Calculated properties

We ran r2SCAN+rVV10 on the etch step (*N)2(*NH)Si(NH2) + H2O(g) → (*N)2(*NH)Si(OH) + NH3(g) (H2O replacing NH2) on β-Si3N4(0001) with surface densities of 6.0 NH2/nm² and 6.0 NH/nm² (in-plane supercell area: 1.50 nm2) and found that its length of the newly formed Si-O bond in the product is 1.64 angstrom.

We ran r2SCAN+rVV10 on the reaction SiH4 → SiH3* + H* on a-HfO2 slab with 6.7 surface OH per nm² (1.19 nm² periodic slab model) (remark: one patch of a glass that a learned potential made; other bonds change too) and found that its length of the new Si-O bond in the product is 1.63 angstrom and its length of the new H-Hf bond in the product is 1.94 angstrom.

When the etch step (*Si)2(*SiH)SiH + H2O(g) + NH3(g) → (*Si)2(*SiH)Si(OH) + H2(g) + NH3(g) (H2O replacing H, with NH3 as the proton's relay) on Si(100)-(2×1) passivated with one H per dimer atom (two per dimer) (in-plane supercell area: 1.18 nm2) is calculated with r2SCAN+rVV10, the length of the newly formed Si-O bond in the product is 1.66 angstrom.

When the reaction O-H* + SiMe3(NMe2) → O-SiMe3* + HNMe2 (first ligand exchange) on hydroxylated α-Al2O3(0001), with 15.3 bridging OH per nm² (1.37 nm² cell) is calculated with r2SCAN+rVV10, the Si-O bond length of the newly formed bond in the product is 1.66 angstrom.